Computed values

1. SiH4* dissociation into SiH3* and H* on Si-terminated Mo3Si(110) with 17.7 preadsorbed F atoms per nm², simulation cell of 1.35 nm² in the surface plane: RPBE//rev-vdW-DF2 (remark: the surface itself rearranges; it may split as it lands; the barrier may be too high, as the path starts above the reactants' lowest state; the layer rearranges into a higher form than its reference, and a lower one may exist) activation barrier from the adsorbed reactant 3.00 eV
2. the reaction AlH3(N(CH3)3)* → AlH3* + N(CH3)3* on Pt(111): optB88-vdW//rev-vdW-DF2 (remark: the same calculation in rev-vdW-DF2 missed its lab check; the path may rise further; it probably has a faster way to split; only an estimate, as no saddle converged; further bonds break past the saddle) activation barrier from the adsorbed reactant 0.31 eV, energy of the transition state relative to the gas-phase reactant -0.27 eV
3. zinc-blende Si0.5Ge0.5, substitutional C impurity at the Si site adjacent to a Si monovacancy (C(Si)–V(Si)), an ordered alloy, charge -1, Cs symmetry, local vibrational mode: the 2nd highest of 3: r2SCAN meta-GGA (remark: the ground state's spin is unsure; a nearby empty level may soften the modes too much; the cell may be too small) isotope shift of the harmonic wavenumber (¹³C in place of ¹²C at the defect's C) -18.9 cm-1
4. reaction SiHCl3* → SiCl3* + H* on Si-terminated tetragonal MoSi2(112) precovered with 3.6 (Cp) per nm², simulation cell of 1.65 nm² in the surface plane: optB88-vdW//rev-vdW-DF2 (remark: the same calculation in rev-vdW-DF2 missed its lab check on clean surfaces' barriers; the barrier may be too high, as the path starts above the reactants' lowest state; the layer rearranges into a higher form than its reference, and a lower one may exist; the search may have missed a lower arrangement of the layer; the barrier may be too low, as DFT didn't follow the whole path) activation barrier from the adsorbed reactant 1.70 eV, energy of the transition state relative to the gas-phase reactant 1.22 eV
5. bare (111)-oriented iridium surface, ordered monolayer of the phosphonic acid C18H39O3P (R-PO(OH)2 → RPO3* + H2, R = octadecyl), areal density 5.24 nm⁻², 1-molecule supercell: rev-vdW-DF2 (remark: not checked against measurements) work function of the uncoated surface 5.79 eV
6. amorphous multicomponent oxide with In, Ga and Zn cations in a mole ratio of 2:1:1, O atom (bonded to 3 In and 1 Zn; 2.07 Å from the defect) at interstitial H (charge -1; as a hydroxyl; nearest metals Ga at 2.2 Å, Zn at 2.3 Å, In at 2.4 Å, In at 3.0 Å and In at 3.0 Å): r2SCAN meta-GGA (remark: such values missed their lab check; a learned potential made the glass; it may ionize in a larger cell; metals trap two of the electrons, and in HSE06 such forms are almost never as stable as charge +1) quadrupole coupling C_Q of ¹⁷O 1.53 MHz, field-gradient asymmetry η 0.82
7. heterobilayer with PtSe2 on top of polar CuGaP2Se6, √3×√3 PtSe2 on the Cu-free side of the 1×1 polar layer, rotated 30°, polar layer strained to match and polarized away from the interface: rev-vdW-DF2 (remark: not checked against measurements; sensitive to the choice of valence shells) interlayer binding energy 19.40 meV/Å², interlayer spacing between the facing atomic planes 2.950 Å
8. hydroxylated α-Al2O3(0001) (15.3 bridging OH/nm²), band of the O-H stretch of weakly hydrogen-bonded OH bonded to two Al (3 modes per cell) at the reacting site after the step O-H* + HfI4 → O-HfI3* + HI, lateral cell size 1.4 nm²: r2SCAN+rVV10 (remark: the product may have lower forms) mean length of the stretching bonds 0.962 Å, Cartesian force constant between the bond's two atoms (along the bond) 48.4 eV/Å², hydrogen-bond length from H to I 2.81 Å